First-principles data

r²SCAN+rVV10 gives Re_1 on monolayer MoSe2 (unreacted adsorbed state) (remark: this method missed its lab check; rests on an intact structure that is metastable against reacting with the surface) a binding energy against the free atom (positive if bound) of 1.29 eV.
r²SCAN+rVV10 gives a slab of Pca2_1 Hf0.5Zr0.5O2(111) in contact on both sides with the (111) surface of short-circuited platinum electrodes (thickness = 8 cation planes, ordered alloy configuration, misfit strain applied to the fcc Pt electrodes, abrupt interfaces and a single domain assumed, polarization w.r.t. nonpolar cubic fluorite) (remark: not checked against measurements) a lower principal strain of the electrode to fit the film (positive if tensile) of -3.1 % and a higher principal strain of the electrode to fit the film (positive if tensile) of -0.5 %.
HSE06-D3(BJ)//r²SCAN+rVV10 gives the reaction Br* + H* → HBr(g) (recombinative desorption) at an adatom and the nearest rest atom (Ge-Br and Ge-H) on otherwise clean germanium(111)-2×2 with adatoms (lateral cell area of 1.66 nm²) (remark: r2SCAN+rVV10 missed its lab check on barriers; no saddle was found) an activation barrier of 1.71 eV.
r²SCAN+rVV10 predicts that the polar orthorhombic Pca21 phase of ZrO2 codoped with nitrogen on 3.12% and hydrogen on 3.12% of the anion sites (stress: 0, cell: Zr32O60N2H2, polarization reversal path: lowest found without constraints, formula units switched: 32) (remark: not checked against measurements; its saddle is one of uniform reversal) has a switching barrier of 34.2 meV per formula unit.
r²SCAN+rVV10 gives a gain peak (mostly the C-C stretch of CH bonded to two C and Ru; the 3rd highest in wavenumber of 3 such) in the infrared difference spectrum (after less before, reacting groups only, field normal to the surface, 20 cm-1 line width) of the step RuCp2 → C10H9Ru* + H* (RuCp2 dissociates at a C-H bond of a ring) on clean Ru(0001) surface (A_cell = 1.0 nm²) (remark: such values missed their lab check in r2SCAN+rVV10; the product may have lower forms) a harmonic wavenumber of 1072 cm-1.
DFT-r2SCAN gives an O atom (bonded to 3 In and 1 Zn; 3.30 Å from the defect) at an O vacancy (charge +2; the missing O was bonded to 2 In and 2 Zn; nearest metals In at 2.4 Å, In at 2.5 Å, Zn at 2.5 Å, Zn at 2.9 Å and Zn at 2.9 Å) in amorphous indium zinc oxide with an atomic In:Zn ratio of 1:3 (remark: not checked against measurements; a learned potential made the glass; without the cell's charged background, about 0.2 eV higher per unit of positive charge; with the core hole its sign may differ) an initial-state O 1s binding-energy shift (relative to its element's mean in the defect-free film) of 0.10 eV and an initial-state O 1s binding-energy shift (relative to the same atom without the defect) of 0.04 eV.
rev-vdW-DF2 gives Hf(N(CH3)2)3Cp adsorbed on Si-terminated HfSi(210) (axes b < c < a) a shortest bond from adsorbate H to surface Hf of 2.31 Å, a shortest bond from adsorbate N to surface Hf of 2.36 Å, a longest Hf-N bond length within the adsorbate of 2.30 Å, a longest C-N bond length within the adsorbate of 1.49 Å, a longest Hf-C bond length within the adsorbate of 2.83 Å and a C-C bond length within the adsorbate of 1.42 Å.
LAK on r²SCAN geometries gives Be-substituted Si3Ge (P-4m2, 2.08% of Si atoms replaced, dopant density 7.5×10²⁰ cm⁻³) (ordered-alloy crystal, periodically repeated neutral dopant, C2v site next to 2 Si and 2 Ge, fixed undoped r2SCAN cell, no spin–orbit coupling) (remark: the same calculation in HSE06 missed its lab check; another form is close in energy, and other methods may prefer it) an optical effective mass (undoped host with as many holes in rigid bands) of 0.389 m_e and a unscreened plasma energy (undoped host with as many holes in rigid bands) of 2.31 eV.
r²SCAN ΔSCF on r²SCAN+rVV10 geometries gives a surface N atom (bonded to 3 Al, and to Zn of the adsorbate; level with the adsorbate-free surface's top heavy atom) beside the adsorbed product of the step ZnEt2 → ZnEt* + Et* on bare AlN(10-10) (coverage 1.08 per nm²) (remark: its lab check passed, but had no case like this; the product may have lower forms) a core-level N 1s binding energy (from the vacuum level of the adsorbate-free surface, calibrated to one measured line) of 401.12 eV, a core-level N 1s binding-energy shift (relative to the substrate's own line) of 0.02 eV, an initial-state part of the N 1s shift (relative to the substrate's own line) of 0.05 eV and a final-state (screening) part of the N 1s shift (relative to the substrate's own line) of -0.03 eV.
r²SCAN+rVV10 gives initially bare tetragonal SrTiO3(001), SrO-ended, after adsorbing 0.8 HBr per nm² (1.21 nm² cell) (remark: from a provisional projection) a mean Br-Sr ICOHP (added Br bonded to 2 Sr) of -0.87 eV and a mean Br-Sr bond order ICOBI (added Br bonded to 2 Sr) of 0.15.
LC-ωPBE-D3(BJ)/SMD//B3LYP-D4 predicts that Si–O bond cleavage in Si(CH2CH2CF3)(CH3)2-OSiH3 (silylated oxide or low-k film cluster model) by OH⁻ in aqueous solution (3 additional explicit water molecules, 1 M etchant, associative mechanism) (remark: this method missed its lab check) has a Gibbs energy barrier at 25 °C (largest rise from the reactants or any minimum reached first) of 80.0 kJ/mol and a log10 of the Eyring rate per bond in s⁻¹ (25 °C, 1 mol/L of etchant) of -1.2.
DD-PBE0 on HSE06 geometries gives a pair made of vanadium at the Si position and F in an interstitial position in 4H-CSi (4H polytype, charge +1, spin 1/2, on the quasi-cubic site of Si, about C1 symmetry, nucleus: C with 3 Si at 1.87 to 1.88 Å and 1 V at 1.91 Å, 1.91 Å from the atom with the most spin) an isotropic ¹³C hyperfine coupling a of -13.9 MHz, an axial ¹³C hyperfine coupling b (A∥ = a + 2b) of -1.55 MHz and a net spin on the atom (in its Voronoi cell) of -0.034 electrons.
HISS + one-dimensional multiphonon theory with HSE06 coupling predicts that N on O's site in monoclinic ZrO2 in P21/c (on the O site with 3 Zr neighbours at a mean 2.09 Å, net spin 1 μB at charge +2 and 0 μB at charge +1, in a metastable form at charge +2) (remark: one charge is never the lowest (negative U); other routes probably dominate; such values missed their lab check badly, and real capture can be far faster) has a direct multiphonon capture cross-section at 300 K (electron capture at charge +2) of 2.1e-24 cm².
LAK on r²SCAN geometries predicts that an O atom (bonded to 2 In and 1 Zn; to 3 In and 1 Zn without the defect; 2.15 Å from the defect) at an O vacancy (charge +2; the missing O was bonded to 2 In and 1 Zn; nearest metals Zn at 2.1 Å, In at 2.5 Å, In at 2.5 Å, Zn at 2.6 Å and In at 3.4 Å) in amorphous indium zinc oxide with an atomic In:Zn ratio of 5:1 (remark: such values missed their lab check; a learned potential made the glass; the sign means little, as η is near 1) has a quadrupole coupling C_Q of ¹⁷O of -3.32 MHz.
PBEsol ΔSCF on r²SCAN+rVV10 geometries predicts that a C atom (in C6H18HfN3; bonded to 3 H and N; one of 6 alike) of the adsorbed product of the step O-H* + Hf(NMe2)4 → O-Hf(NMe2)3* + HNMe2 on GaAs(110), with one OH on each top Ga and one H on each top As (coverage 0.74 per nm²) (remark: not checked against measurements; the surface is metastable, as it has a lower form; the product may have lower forms) has a core-level C 1s binding-energy shift (relative to C bonded to 3 H and N in gaseous Hf(NMe2)4, a mean over 8 such atoms) of -0.82 eV.
DFT-HSE06 gives a Si atom (bonded to 1 Cl at 2.06 Å and 3 Si at 2.34 to 2.39 Å; bonded to the added Cl; 1.4 Å into the Si from the interface) at a Si dangling bond (backed by three Si) with added Cl (charge 0; 0.4 Å into the Si from the interface) in a stack of nitrided SiO2 on Si(001) (remark: one small model of the interface) an intrinsic-atomic-orbital (IAO) charge of Si (ground state) of 0.30 e.
r²SCAN+rVV10 predicts that a C atom (bonded to 3 F and C) of intact adsorbed CF3COOH on fluorinated monoclinic HfO2(-111), with 18.3 F per nm² (coverage 0.76 per nm²) (remark: the surface is metastable, as it has a lower form; a bond of the surface opens) has a shortest bond length C-F of 1.32 Å, a longest bond length C-F of 1.34 Å, a bond length C-C of 1.55 Å and a height above the adsorbate-free surface's top heavy atom of 2.1 Å.
r²SCAN+rVV10 on rev-vdW-DF2 geometries gives an ordered monolayer of the phosphonic acid C11H25O4P (R-PO(OH)2 → RPO3H* + H*, R = 11-hydroxyundecyl, H* on a surface anion) on uncovered (10-10) surface of hexagonal wurtzite-type ZnO (Γ = 2.39 molecules nm⁻², 2/cell) (remark: this kind of calculation missed its lab check; such changes were mostly too negative; protons moved, so the layer isn't quite the equation's product) a change in work function on coating (the step in the vacuum level, with no band bending) of 0.35 eV.
r²SCAN+rVV10 gives the band of the Zn-O stretch of OH bonded to two Zn (one mode per cell) at the reacting site after the step O-AlCl2* + H2O → O-AlCl(OH)* + HCl (earlier: AlCl3 monomer binds at O-H and loses Cl as HCl) on amorphous InGaZnO4 with 6.9 OH/nm² (A_cell = 1.2 nm²) (remark: one small patch, and a learned potential made the glass; noisy force constants; the product may have lower forms; less sure, as it couples to atoms that were held) a share of the named motion in the band of 69 %.
DD-r²SCAN predicts that a F–S defect pair (F(O)–S(O)) in quartz (O2Si) in No. 154 (spin magnetic moments of 1 and 0 μB in charge states 0 and -1, respectively, metastable in charge state -1) (remark: one charge is never the lowest (negative U); such values missed their lab check) has an emission width at 0 K (electron capture at charge 0) of 0.51 eV and an emission width at 0 K (hole capture at charge -1) of 0.66 eV.
rev-vdW-DF2 with HSE06 band edges predicts that Ti on Al's site in luzonite Ga3AlAs4 in P-43m (an ordered alloy, with the pure elements as reservoirs) (remark: not checked against measurements) has a formation energy with Fermi level in mid gap of 1.11 eV and a most stable charge with Fermi level in mid gap of 1 e.
DFT-r2SCAN gives a W–Y defect pair (W(Hf)–Y(Zr)) in HfO4Zr in No. 7 (polar o-phase, (001) planes stacked Hf/Zr/Hf/Zr, q = +1) (remark: such values missed their lab check) an initial-state O 1s binding-energy shift from the perfect crystal (one atom 3.8 Å from the defect's centre, the lower in value of 2 sorts there) of -0.20 eV, an initial-state O 1s binding-energy shift from the perfect crystal (one atom 3.8 Å from the defect's centre, the higher in value of 2 sorts there) of 1.01 eV and an initial-state O 1s binding-energy shift from the perfect crystal (one atom 4.1 Å from the defect's centre) of -0.08 eV.
r²SCAN-D4//ωB97X-D3(BJ) predicts that the gas-phase dissociation Si(OMe)3(Me-amd) → Si(OMe)2(Me-amd) + OCH3 (Me-amd: N,N'-dimethylacetamidinato) (remark: not checked against measurements) has a bond dissociation energy at 0 K of 4.43 eV.
DFT-r2SCAN gives the Mn-H pair (Mn on Co's site and interstitial H) in Co in Fm-3m (108-site supercell) a Mn-H distance (in the most stable configuration found) of 1.84 Å.